monoclinic hafnium(IV) oxide, Hf-site As (AsHf), N↑ − N↓ equivalent to 0 μB at q = +1 and 1 μB at q = 0
functional: DD-r²SCAN
remark: one charge is never the lowest (negative U); such values missed their lab check
vertical PL energy, conduction band electron captured by the defect at q = +1: 0.96 eV
vertical photoionization energy for electron emission from charge state 0: 5.54 eV